First-principles data

Compound	Symmetry	Functional	Result
Th4CmO10	I4/mmm	r²SCAN	electrons per atom (filled shells, Th 6d) 1.3; band centre from the valence band top (filled shells, Th 6d) -2.80 eV; electrons per atom (filled shells, Th 5f) 0.6; band centre from the valence band top (filled shells, Th 5f) -1.48 eV; electrons per atom (filled shells, Cm 6d) 1.2; band centre from the valence band top (filled shells, Cm 6d) -2.81 eV
SrRuIrGa2	I-4m2	r²SCAN	electrons per atom (filled shells, Ga 4p) 2.3; band centre from the Fermi level (filled shells, Ga 4p) -2.50 eV
Cs2MnP4O12	P21/c	r²SCAN+U	electrons per atom (filled shells, Cs 5p) 6.0; band centre from the valence band top (filled shells, Cs 5p) -6.62 eV; electrons per atom (filled shells, Mn 3d) 5.1; band centre from the valence band top (filled shells, Mn 3d) -1.54 eV; electrons per atom (filled shells, P 3p) 1.1; band centre from the valence band top (filled shells, P 3p) -6.39 eV
Ru6ZnAl5	Immm	r²SCAN	electrons per atom (filled shells, Ru 4d) 7.6; band centre from the Fermi level (filled shells, Ru 4d) -2.10 eV; electrons per atom (filled shells, Zn 3d) 9.9; band centre from the Fermi level (filled shells, Zn 3d) -7.02 eV; electrons per atom (filled shells, Al 3p) 2.0; band centre from the Fermi level (filled shells, Al 3p) -3.67 eV
Y2Al2Ge2C	I4/mmm	r²SCAN	electrons per atom (filled shells, Y 4d) 2.1; band centre from the Fermi level (filled shells, Y 4d) -3.00 eV; electrons per atom (filled shells, Al 3p) 1.7; electrons per atom (filled shells, Ge 4s) 1.3; band centre from the Fermi level (filled shells, Ge 4s) -8.57 eV; electrons per atom (filled shells, Ge 4p) 3.2
AuZn2	Cmcm	r²SCAN	electrons per atom (filled shells, Au 5d) 9.8; band centre from the Fermi level (filled shells, Au 5d) -5.21 eV; electrons per atom (filled shells, Zn 3d) 10; band centre from the Fermi level (filled shells, Zn 3d) -7.83 eV
Ba2Cu2FeO6	C2/m	r²SCAN+U	electrons per atom (filled shells, Ba 5p) 5.9; band centre from the Fermi level (filled shells, Ba 5p) -11.43 eV; electrons per atom (filled shells, Cu 3d) 9.3; band centre from the Fermi level (filled shells, Cu 3d) -3.95 eV; electrons per atom (filled shells, Fe 3d) 5.6; band centre from the Fermi level (filled shells, Fe 3d) -5.96 eV
Nb3AsSe3	P6_3/m	r²SCAN	electrons per atom (filled shells, Se 4p) 4.3; band centre from the Fermi level (filled shells, Se 4p) -3.81 eV
Sc2RhGeSi	C2/m	r²SCAN	electrons per atom (filled shells, Sc 3d) 1.8; band centre from the Fermi level (filled shells, Sc 3d) -2.07 eV; electrons per atom (filled shells, Rh 4d) 8.4; band centre from the Fermi level (filled shells, Rh 4d) -3.21 eV; electrons per atom (filled shells, Ge 4s) 1.4; band centre from the Fermi level (filled shells, Ge 4s) -8.95 eV
Bi3WO7	C2	r²SCAN+U	electrons per atom (filled shells, Bi 6s) 1.8; band centre from the valence band top (filled shells, Bi 6s) -9.50 eV; electrons per atom (filled shells, Bi 6p) 1.3; band centre from the valence band top (filled shells, Bi 6p) -5.06 eV; electrons per atom (filled shells, W 5d) 3.3; band centre from the valence band top (filled shells, W 5d) -4.99 eV
Tl2HgSnTe4	I-42m	r²SCAN+rVV10	electrons per atom (filled shells, Tl 6s) 1.9; band centre from the valence band top (filled shells, Tl 6s) -5.00 eV; electrons per atom (filled shells, Tl 6p) 1.1; electrons per atom (filled shells, Hg 5d) 10; band centre from the valence band top (filled shells, Hg 5d) -6.96 eV; electrons per atom (filled shells, Sn 5s) 1.4
Pd4Cu3As	I4/mmm	r²SCAN	electrons per atom (filled shells, As 4p) 3.5; band centre from the Fermi level (filled shells, As 4p) -5.09 eV